Calculated properties

crystal, space group, system, theory, remark, result
CuIrNi40Te32, Pm, -, r²SCAN, -, largest atomic moment 0.52 μB; magnetisation 0.00 T; size of the spin polarisation at Fermi level 3 %; lead of parallel spins over the best other order -5 meV per magnetic atom
NiGe2, Cmce, "(112) surface, no spin", r²SCAN, -, surface energy 0.9 J/m²
MgZnSi2As4, I-4, -, derived from a search for surface states (r2SCAN+rVV10), may differ on a face or cut of like energy, share of the crystal's semilocal gap that the face keeps 59 %
Hg8AlSi2AsTe16, P-4, -, r2SCAN+rVV10, -, magnetic moment 0.0 μB per atom
La11Se, P4/nmm, -, r2SCAN+rVV10, -, largest atomic moment 0.42 μB; magnetisation 0.00 T; size of the spin polarisation at Fermi level 2 %; lead of parallel spins over the best other order 84.5 meV per magnetic atom
AgF (silver(I) fluoride), P6_3/mmc, -, r2SCAN+rVV10, -, shear modulus 14 GPa; Young's modulus 39 GPa
Sc2GeN, P63/mmc, -, r²SCAN, -, calculated band gap 0.0 eV
K2PdS12Si5, P4/mbm, -, HSE06, -, calculated least direct gap 3.15 eV